Simulation summary

Q: What does ωB97M-V without VV10//ωB97X-D3(BJ) give for gaseous WF3Cl (name: chlorotrifluorotungsten) (remark: not checked against measurements; a ground state's spin is unsure)?
A: The orientationally averaged static electronic polarizability is 8.41 Å³.

Q: What does ωB97M-V without VV10//ωB97X-D3(BJ) give for gaseous Se(NH2)2 (name: diamidoselenium) (remark: not checked against measurements)?
A: The orientationally averaged static electronic polarizability is 7.25 Å³.

Q: What does ωB97M-V without VV10//ωB97X-D3(BJ) give for gaseous AlH(NMe2)2 (name: bis(dimethylamido)hydridoaluminium) (remark: not checked against measurements)?
A: The orientationally averaged static electronic polarizability is 14.5 Å³.

Q: What does ωB97M-V without VV10//ωB97X-D3(BJ) give for gaseous MoCpMe(CO)3 (name: tricarbonyl(cyclopentadienyl)(methyl)molybdenum) (remark: not checked against measurements)?
A: The orientationally averaged static electronic polarizability is 22.3 Å³.

Q: What does ωB97M-V without VV10//ωB97X-D3(BJ) give for gaseous CoBr (name: cobalt monobromide) (remark: not checked against measurements)?
A: The orientationally averaged static electronic polarizability is 8.10 Å³.

Q: What does ωB97M-V without VV10//ωB97X-D3(BJ) give for gaseous SiH(NH2)3 (name: triaminosilane) (remark: not checked against measurements)?
A: The orientationally averaged static electronic polarizability is 8.01 Å³.

Q: What does ωB97M-V without VV10//ωB97X-D3(BJ) give for gaseous GeClI (name: chloroiodogermylene) (remark: not checked against measurements)?
A: The orientationally averaged static electronic polarizability is 12.5 Å³.

Task: estimate the ωB97M-V without VV10//ωB97X-D3(BJ) result for gaseous AsN (name: arsenic mononitride) (remark: not checked against measurements).
Answer: orientationally averaged static electronic polarizability 4.87 Å³